{"formula": "PtNiGe2Si2", "sg": "R-3m", "case": "[0001] axis strained by +2.4%, remaining dimensions unchanged", "xc": "r²SCAN", "DOS near EF (about ±0.2 eV) [states/eV per atom]": 0.328, "total energy per atom referenced to zero strain [meV atom⁻¹]": 4.658, "uniaxial stress (tension positive) [GPa]": 3.640}
{"formula": "L12 PtNi3", "sg": "Pm-3m", "case": "(110) biaxial strain, ε∥ = +2%, ε⊥ = 0", "xc": "r²SCAN", "DOS near EF (about ±0.2 eV) [states/eV per atom]": 1.112, "⟨vF⟩ [10⁵ m/s]": 3.015, "spin polarization near EF [%]": -71.30, "maximum site-projected spin moment [μ_B]": 0.920, "total energy per atom referenced to zero strain [meV atom⁻¹]": 12.61, "direction-averaged in-plane stress σip (positive for tension) [GPa]": 8.532}
{"formula": "Sr2Zn2GeSn", "sg": "P-6m2", "xc": "MS2", "DOS near EF (about ±0.2 eV) [states/eV per atom]": 0.287}
{"formula": "MgVSn", "sg": "P4/nmm", "case": "at a pressure of 4 GPa", "xc": "GGA-PBEsol", "DOS near EF (about ±0.2 eV) [states/eV per atom]": 0.575}
{"formula": "SnSiGe2", "sg": "Fmm2", "case": "+3% isotropic strain within the (010) plane", "xc": "SOGGA", "DOS near EF (about ±0.2 eV) [states/eV per atom]": 0.088, "total energy per atom referenced to zero strain [meV atom⁻¹]": 13.01, "direction-averaged in-plane stress σip (positive for tension) [GPa]": 2.692}
{"formula": "TiW2Ga", "sg": "P4/mmm", "xc": "r2SCAN+SOC", "DOS near EF (about ±0.2 eV) [states/eV per atom]": 0.458, "⟨vF⟩ [10⁵ m/s]": 4.902}
{"formula": "Hf2CN", "sg": "Pmma", "case": "lattice parameters set to Nb2CN values", "xc": "r²SCAN", "DOS near EF (about ±0.2 eV) [states/eV per atom]": 0.244}
{"formula": "Zr2TiCu", "sg": "P4/mmm", "xc": "r2SCAN+rVV10", "DOS near EF (about ±0.2 eV) [states/eV per atom]": 0.740, "⟨vF⟩ [10⁵ m/s]": 3.010}
{"formula": "Ag4LaY", "sg": "F-43m", "xc": "rSCAN", "DOS near EF (about ±0.2 eV) [states/eV per atom]": 0.970}
{"formula": "YMn2O6", "sg": "P-31m", "xc": "PBEsol+SOC", "DOS near EF (about ±0.2 eV) [states/eV per atom]": 0.539, "maximum site-projected spin moment [μ_B]": 2.366, "highest atom-resolved orbital moment mL in absolute value [μ_B]": 0.024}
{"formula": "Y3Sc3CuSi2", "sg": "P-62m", "xc": "WC", "remark": "doubtful: the average over energy may be far from the value at the Fermi level itself, and can even change the other way", "DOS near EF (about ±0.2 eV) [states/eV per atom]": 1.558}
{"formula": "Nb4Ir", "sg": "I4/m", "xc": "GGA-PBEsol", "DOS near EF (about ±0.2 eV) [states/eV per atom]": 0.636, "VRH shear modulus G [GPa]": 81.50, "Hill-averaged Young's modulus [GPa]": 217.7, "elastic stiffness coefficient c11 [GPa]": 337.7, "elastic stiffness coefficient c12 [GPa]": 161.0, "elastic stiffness coefficient c13 [GPa]": 166.6}
{"formula": "rock-salt GaTe", "sg": "Fm-3m", "case": "-3% uniaxial strain along [111], other dimensions held", "xc": "r²SCAN", "DOS near EF (about ±0.2 eV) [states/eV per atom]": 0.380, "⟨vF⟩ [10⁵ m/s]": 11.72, "total energy per atom referenced to zero strain [meV atom⁻¹]": 5.697, "uniaxial stress (tension positive) [GPa]": -2.624}
{"formula": "Hf2CdN", "sg": "Cmcm", "xc": "LDA", "DOS near EF (about ±0.2 eV) [states/eV per atom]": 0.448}
{"formula": "WTa2Pt", "sg": "P4/mmm", "xc": "rev-vdW-DF2", "DOS near EF (about ±0.2 eV) [states/eV per atom]": 0.809, "⟨vF⟩ [10⁵ m/s]": 3.891}
{"formula": "Cu2HgPbS4", "sg": "I-42m", "xc": "r2SCAN+SOC", "DOS near EF (about ±0.2 eV) [states/eV per atom]": 0.242}